{"compound": "NiZrHfGe4", "space_group": "Cmcm", "method": "PBE", "formation energy per atom [eV atom⁻¹]": -0.54}
{"compound": "ordered Ge0.2Si0.8C", "space_group": "I-4m2", "method": "r²SCAN", "formation energy per atom [eV atom⁻¹]": -0.22}
{"compound": "ZnHgSeTe", "space_group": "R3m", "method": "PBE+D3(BJ)", "formation energy per atom [eV atom⁻¹]": -0.24}
{"compound": "delafossite copper aluminum oxide", "space_group": "R-3m", "method": "r²SCAN", "formation energy per atom [eV atom⁻¹]": -2.34}
{"compound": "CdGePSb", "space_group": "R3m", "method": "r²SCAN", "formation energy per atom [eV atom⁻¹]": 0.18}
{"compound": "ordered Ta0.5Nb0.5O2", "space_group": "Cmmm", "method": "PBEsol", "remark": "doubtful: it includes the strain energy of another functional's geometry", "formation energy per atom [eV atom⁻¹]": -2.64}
{"compound": "InAgOTe", "space_group": "P3m1", "method": "r2SCAN+D3(BJ)-ATM", "formation energy per atom [eV atom⁻¹]": -0.46}
{"compound": "HfZrRe2Si2", "space_group": "Pm", "method": "optB86b-vdW", "formation energy per atom [eV atom⁻¹]": -0.78}
{"compound": "ordered InP0.25As0.75", "space_group": "R3m", "method": "PET-OMAD-S (machine-learned potential)", "formation energy per atom [eV atom⁻¹]": -0.19}
{"compound": "YZr2Ni3Al3", "space_group": "Cm", "method": "LDA", "remark": "doubtful: it includes the strain energy of another functional's geometry", "formation energy per atom [eV atom⁻¹]": -0.64}
{"compound": "ordered Ta0.5Nb0.5N", "space_group": "P-6", "method": "PET-OMat-S (machine-learned potential)", "formation energy per atom [eV atom⁻¹]": -1.13}
{"compound": "Pb2CoMnY2", "space_group": "P-4m2", "method": "WC", "remark": "doubtful: it includes the strain energy of another functional's geometry", "formation energy per atom [eV atom⁻¹]": -0.17}
{"compound": "Ti2CaSrO6", "space_group": "I-42m", "method": "PBE", "formation energy per atom [eV atom⁻¹]": -3.13}
{"compound": "CaScSi", "space_group": "P4/nmm", "method": "PBEsol", "formation energy per atom [eV atom⁻¹]": -0.53}
{"compound": "Ni7Si4", "space_group": "P-6m2", "method": "PBEsol", "formation energy per atom [eV atom⁻¹]": -0.55}
{"compound": "MgZnO2", "space_group": "C2/m", "method": "LDA", "formation energy per atom [eV atom⁻¹]": -2.20}
{"compound": "ordered Ta0.5Nb0.5P", "space_group": "P4/mmm", "method": "r²SCAN", "formation energy per atom [eV atom⁻¹]": -0.59}
{"compound": "AlBNAs", "space_group": "P3m1", "method": "r2SCAN+rVV10", "formation energy per atom [eV atom⁻¹]": -0.35}
{"compound": "SnTiCaSrO6", "space_group": "I-4", "method": "SevenNet-0 (machine-learned potential)", "formation energy per atom [eV atom⁻¹]": -2.70}
{"compound": "CuPb2O3", "space_group": "Immm", "method": "PBEsol", "formation energy per atom [eV atom⁻¹]": -0.97}
{"compound": "Nb3Sr2BaO9", "space_group": "P4/mmm", "method": "optB88-vdW", "remark": "doubtful: it includes the strain energy of another functional's geometry", "formation energy per atom [eV atom⁻¹]": -3.24}
{"compound": "CrNaAsO4", "space_group": "P-1", "method": "PBE+U", "formation energy per atom [eV atom⁻¹]": -1.94}
{"compound": "lutetium tantalate (LuTaO4)", "space_group": "Imm2", "method": "PBEsol", "formation energy per atom [eV atom⁻¹]": -3.19}
{"compound": "Ge4SnSe5", "space_group": "I4/mmm", "method": "PET-OMat-S (machine-learned potential)", "formation energy per atom [eV atom⁻¹]": -0.24}